First-principles data

Co(tmeda)Cl adsorbed on Si-terminated CoSi2(111) (tmeda: tetramethylethylenediamine) was studied in rev-vdW-DF2 (remark: some starts fell apart, so it may be short-lived), where its shortest Co–Si bond length between adsorbate and surface equals 2.33 Å, its shortest adsorbate-surface Co-Co bond length equals 2.68 Å, its shortest N–Si bond length between adsorbate and surface equals 2.27 Å, its shortest Cl–Si bond length between adsorbate and surface equals 2.23 Å, its longest C-N bond length in the adsorbate equals 1.49 Å and its internal C-C bond length of the adsorbate equals 1.52 Å.
Within rev-vdW-DF2, Co(acac) adsorbed on Co/Si-terminated CoSi(100) (acac: acetylacetonate) is found to have a shortest Co–Si bond length between adsorbate and surface of 2.18 Å, a shortest adsorbate-surface Co-Co bond length of 2.48 Å, a shortest C–Co bond length between adsorbate and surface of 2.11 Å, a shortest O–Si bond length between adsorbate and surface of 1.71 Å, a longest C–C bond in the adsorbed species of 1.51 Å and a Co–O bond distance in the adsorbate of 1.85 Å.